Compound  Symmetry  Functional  Result
Ti3Ir5  Cmmm  r2SCAN  mean Bader effective charge QB of Ti 1.60 e; mean Bader effective charge QB of Ir -0.96 e
Sc2RuRh  Fm-3m  r2SCAN  mean Bader effective charge QB of Sc 1.52 e; mean Bader effective charge QB of Ru -1.48 e; mean Bader effective charge QB of Rh -1.57 e
Ag2SbTe2  P-1  r2SCAN+rVV10  mean Bader effective charge QB of Ag 0.14 e; mean Bader effective charge QB of Sb 0.34 e; mean Bader effective charge QB of Te -0.31 e
Sr2IrPtSn4  Amm2  r2SCAN  mean Bader effective charge QB of Sr 1.37 e; mean Bader effective charge QB of Ir -1.49 e; mean Bader effective charge QB of Pt -1.47 e; mean Bader effective charge QB of Sn 0.05 e
ScCoAl3  Pnma  r2SCAN  mean Bader effective charge QB of Sc 1.47 e; mean Bader effective charge QB of Co -4.29 e; mean Bader effective charge QB of Al 0.94 e
Ni3Ru2Pt4  C2/m  r2SCAN  mean Bader effective charge QB of Ni 0.31 e; mean Bader effective charge QB of Ru 0.33 e; mean Bader effective charge QB of Pt -0.39 e
Ti4WC5  R-3m  r2SCAN  mean Bader effective charge QB of Ti 1.80 e; mean Bader effective charge QB of W 1.75 e; mean Bader effective charge QB of C -1.79 e
KMnVTe3  P21/m  r2SCAN+rVV10  mean Bader effective charge QB of K 0.80 e; mean Bader effective charge QB of Mn 0.82 e; mean Bader effective charge QB of V 1.18 e; mean Bader effective charge QB of Te -0.93 e
BaCd  Pm-3m  r2SCAN  mean Bader effective charge QB of Ba 1.07 e; mean Bader effective charge QB of Cd -1.07 e
ordered Rb2Se0.5S0.5  R-3m  r2SCAN+rVV10  mean Bader effective charge QB of Rb 0.76 e; mean Bader effective charge QB of Se -1.51 e; mean Bader effective charge QB of S -1.54 e
Mg3Ni20P6  Fm-3m  r2SCAN  mean Bader effective charge QB of Mg 1.63 e; mean Bader effective charge QB of Ni -0.11 e; mean Bader effective charge QB of P -0.46 e
Ni3Ir  Pmm2  r2SCAN  mean Bader effective charge QB of Ni 0.15 e; mean Bader effective charge QB of Ir -0.45 e
K4MnO4  P-1  r2SCAN+U  mean Bader effective charge QB of K 0.82 e; mean Bader effective charge QB of Mn 1.80 e; mean Bader effective charge QB of O -1.27 e
Zr3TaRu4  Pmmm  r2SCAN  mean Bader effective charge QB of Zr 1.55 e; mean Bader effective charge QB of Ta 1.14 e; mean Bader effective charge QB of Ru -1.45 e
WNi2Rh  Pnma  r2SCAN  mean Bader effective charge QB of W 0.97 e; mean Bader effective charge QB of Ni -0.19 e; mean Bader effective charge QB of Rh -0.59 e
LaRu2B2  I4/mmm  r2SCAN  mean Bader effective charge QB of La 1.63 e; mean Bader effective charge QB of Ru -0.45 e; mean Bader effective charge QB of B -0.36 e